Calculated properties

the gas-phase dissociative electron attachment e⁻ + Al(OH)(Me-amd)2 → Al(OH)(Me-amd) + Me-amd⁻ (Me-amd: N,N'-dimethylacetamidinato) was studied in r²SCAN-D4//ωB97X-D3(BJ) (remark: not checked against measurements), where its E_th (thermochemical, 0 K) equals 2.89 eV.

the gas-phase dissociative electron attachment e⁻ + PMe2(SiMe3) → PMe(SiMe3)⁻ + CH3 was studied in ωB97M-V//ωB97X-D3(BJ) (remark: not checked against measurements), where its E_th (thermochemical, 0 K) equals 1.73 eV.

Within r²SCAN-D4//ωB97X-D3(BJ), the gas-phase dissociative ionization e⁻ + Zr(NMe2)3(O2CH) → Zr(NMe2)3 + O2CH⁺ (rearranged) + 2 e⁻ (remark: not checked against measurements) is found to have an E_th (thermochemical, 0 K) of 13.14 eV.

the gas-phase dissociative ionization e⁻ + Cr(CO)5(CNMe) → Cr(CO)4(CNMe)⁺ + CO + 2 e⁻ (CNMe: methyl isocyanide) was studied in B2GP-PLYP-D3(BJ)//ωB97X-D3(BJ) (remark: this method's mean absolute error is over its lab check's limit; the double hybrid and the other functionals disagree; a ground state's spin is unsure; spin-contaminated), where its E_th (thermochemical, 0 K) equals 10.43 eV.

the gas-phase dissociative ionization e⁻ + Ti(C5Me5)H3 → TiH3 + C5Me5⁺ + 2 e⁻ was studied in B2GP-PLYP-D3(BJ)//ωB97X-D3(BJ) (remark: not checked against measurements), where its E_th (thermochemical, 0 K) equals 10.98 eV.

the gas-phase dissociative ionization e⁻ + Ti(CH2Ph)Cl3 → Ti(CH2Ph)Cl2⁺ (rearranged) + Cl + 2 e⁻ was studied in PBE0-D3(BJ)//ωB97X-D3(BJ) (remark: not checked against measurements), where its E_th (thermochemical, 0 K) equals 10.61 eV.

Within PBE0-D3(BJ)//ωB97X-D3(BJ), the gas-phase dissociative ionization e⁻ + Co(NH2)(iPr-amd) → Co(NH2) + iPr-amd⁺ (rearranged) + 2 e⁻ (iPr-amd: N,N'-diisopropylacetamidinato) (remark: not checked against measurements) is found to have an E_th (thermochemical, 0 K) of 9.52 eV.

Within CCSD(T)//ωB97X-D3(BJ), the gas-phase dissociative ionization e⁻ + GeMe3(SMe) → GeMe2(SMe) + CH3⁺ + 2 e⁻ (remark: not checked against measurements) is found to have an E_th (thermochemical, 0 K) of 13.17 eV.

the gas-phase dissociative ionization e⁻ + AsH(NMe2) → AsH + NMe2⁺ (rearranged) + 2 e⁻ was studied in B2GP-PLYP-D3(BJ)//ωB97X-D3(BJ) (remark: not checked against measurements), where its E_th (thermochemical, 0 K) equals 8.11 eV.

Within B2GP-PLYP-D3(BJ)//ωB97X-D3(BJ), the gas-phase dissociative electron attachment e⁻ + SiCl3(iPr-amd) → SiCl3⁻ + iPr-amd (iPr-amd: N,N'-diisopropylacetamidinato) (remark: not checked against measurements) is found to have an E_th (thermochemical, 0 K) of 1.55 eV.

the gas-phase dissociative electron attachment e⁻ + Pt(CO)2(thf) → Pt(CO)2⁻ + THF (thf: tetrahydrofuran) was studied in PBE0-D3(BJ)//ωB97X-D3(BJ) (remark: not checked against measurements), where its E_th (thermochemical, 0 K) equals -0.75 eV.

Within ωB97M-V//ωB97X-D3(BJ), the gas-phase dissociative ionization e⁻ + AsH(NEt2)2 → As(NEt2)2⁺ + H + 2 e⁻ (remark: not checked against measurements) is found to have an E_th (thermochemical, 0 K) of 8.49 eV.

the gas-phase DEA reaction SF5Br + e⁻ → SF4Br + F⁻ was studied in CCSD(T)//ωB97X-D3(BJ) (remark: not checked against measurements; a species has a lower, rearranged form), where its E_th (thermochemical, 0 K) equals 1.04 eV.

Within PBE0-D3(BJ)//ωB97X-D3(BJ), the gas-phase dissociative electron attachment e⁻ + Ni(OH)(iPr-amd) → Ni(iPr-amd) + OH⁻ (iPr-amd: N,N'-diisopropylacetamidinato) (remark: not checked against measurements) is found to have an E_th (thermochemical, 0 K) of 2.30 eV.

the gas-phase dissociative ionization e⁻ + AsMe2(OSiMe3) → AsMe2⁺ + OSiMe3 + 2 e⁻ was studied in ωB97M-V//ωB97X-D3(BJ) (remark: not checked against measurements), where its E_th (thermochemical, 0 K) equals 11.50 eV.

the gas-phase dissociative electron attachment e⁻ + Cr(C6H6) → Cr⁻ + C6H6 was studied in ωB97M-V//ωB97X-D3(BJ) (remark: not checked against measurements), where its E_th (thermochemical, 0 K) equals -0.51 eV.

the gas-phase ion-pair formation e⁻ + Co(MeCp)(C4H6) → Co(MeCp)⁻ + 1,3-C4H6⁺ + e⁻ (ligand: butadiene) was studied in B2GP-PLYP-D3(BJ)//ωB97X-D3(BJ) (remark: not checked against measurements; the double hybrid and the other functionals disagree), where its E_th (thermochemical, 0 K) equals 11.54 eV.

Within ωB97M-V//ωB97X-D3(BJ), the gas-phase dissociative electron attachment e⁻ + Nb(O)H(OiPr)2 → NbH(OiPr)2⁻ + O (remark: not checked against measurements; a ground state's spin is unsure) is found to have an E_th (thermochemical, 0 K) of 7.33 eV.

Within CCSD(T)//ωB97X-D3(BJ), the gas-phase dissociative electron attachment e⁻ + SbMe2(NHtBu) → SbMe(NHtBu) + CH3⁻ (remark: not checked against measurements) is found to have an E_th (thermochemical, 0 K) of 2.39 eV.

the gas-phase dissociative electron attachment e⁻ + PtCp2 → PtCp + Cp⁻ was studied in PBE0-D3(BJ)//ωB97X-D3(BJ) (remark: not checked against measurements), where its E_th (thermochemical, 0 K) equals 1.64 eV.

the gas-phase ion-pair formation e⁻ + PH(NEtMe)2 → PH(NEtMe)⁻ + NEtMe⁺ (rearranged) + e⁻ was studied in CCSD(T)//ωB97X-D3(BJ) (remark: not checked against measurements), where its E_th (thermochemical, 0 K) equals 7.32 eV.

the gas-phase dissociative electron attachment e⁻ + Pt(NH2)(acac) → Pt(acac) + NH2⁻ (acac: acetylacetonato) was studied in ωB97M-V//ωB97X-D3(BJ) (remark: not checked against measurements), where its E_th (thermochemical, 0 K) equals 2.83 eV.